Q: What does r2SCAN+D3(BJ) give for rhombohedral MoTaS$_{4}$ (R3m, #160)?
A: The lattice constant a is 3.249 Å and the lattice constant c is 36.43 Å.

Q: What does r²SCAN give for Ga substituting for Si (next to 1 Ge and 3 Si) in Ge2Si3 (I41) (1 in 24)?
A: The lattice constant a is 8.753 Å, the lattice constant c is 5.529 Å, the mean distance from the doped site to its 4 nearest neighbours is 2.400 Å and the change in volume per atom is 0.363 %.

Q: What does PBEsol give for $\mathrm{Mn_{Ag}}$ (3-fold site) in monoclinic Ag$_{2}$SiS$_{3}$ (P2$_{1}$/c, #14) (on 1 of 8 sublattice sites)?
A: The lattice constant a is 6.563 Å, the lattice constant b is 6.514 Å, the lattice constant c is 13.10 Å, the mean distance from the doped site to its 3 nearest neighbours is 2.321 Å and the change in volume per atom is -0.055 %.

Task: estimate the r²SCAN result for tetragonal InZnHf$_{2}$ (P4/mmm, #123).
Answer: lattice constant a 3.067 Å, lattice constant c 8.288 Å, density 11.44 g/cm³, mean distance to the nearest neighbour 2.920 Å and shortest distance between two atoms 2.871 Å

Q: What does r²SCAN give for $\mathrm{Mn_{V}}$ (site 2 of 3) in orthorhombic CrV$_{5}$ (Cmmm, #65) (10% Mn-doped)?
A: The lattice constant a is 4.023 Å, the lattice constant b is 12.79 Å, the lattice constant c is 2.938 Å, the mean distance from the doped site to its 14 nearest neighbours is 2.704 Å and the change in volume per atom is -2.351 %.

Task: estimate the r²SCAN result for $\mathrm{Mn_{Ge}}$ in chalcopyrite zinc germanium arsenide (I$\bar{4}$2d, #122) (on 1 of 8 sublattice sites).
Answer: lattice constant a 5.681 Å, lattice constant c 11.17 Å, mean distance from the doped site to its 4 nearest neighbours 2.434 Å and change in volume per atom -0.100 %

Q: What does r²SCAN give for trigonal Ga$_{2}$LaGe$_{2}$ (P$\bar{3}$m1, #164)?
A: The lattice constant a is 4.396 Å, the lattice constant c is 6.812 Å, the density is 6.170 g/cm³, the mean distance to the nearest neighbour is 2.667 Å and the shortest distance between two atoms is 2.545 Å.

Task: estimate the r²SCAN result for rhombohedral Cu$_{2}$NiSr (R$\bar{3}$m, #166).
Answer: lattice constant a 4.121 Å, lattice constant c 15.53 Å, density 5.964 g/cm³, mean distance to the nearest neighbour 2.534 Å and shortest distance between two atoms 2.403 Å